Simulation summary

| formula | space group | theory | result |
|---|---|---|---|
| Ba3Cl3N | #12 | HSE06 | computed Eg^dir 2.72 eV; computed electronic band gap Eg with SOC included 2.60 eV |
| HLuPo | #187 | HSE06 | computed Eg^dir 2.24 eV; computed electronic band gap Eg with SOC included 1.27 eV; computed lowest direct bandgap including spin-orbit interaction 1.55 eV |
| Tl2SrCrCl6 | P-1 | HSE06 | computed Eg^dir 3.29 eV; computed electronic band gap Eg with SOC included 3.15 eV |
| CsS4Y | #125 | HSE06 | computed Eg^dir 2.24 eV; computed electronic band gap Eg with SOC included 2.01 eV |
| Cd2H8LiRb3 | #164 | HSE06 | computed Eg^dir 5.10 eV; computed electronic band gap Eg with SOC included 4.70 eV |
| CdKLiO2 | #12 | HSE06 | computed Eg^dir 2.80 eV; computed electronic band gap Eg with SOC included 2.80 eV |
| F5O2Pd | #1 | HSE06 | computed Eg^dir 1.65 eV |
| Cl7In3Np | #8 | HSE06 | computed Eg^dir 1.61 eV |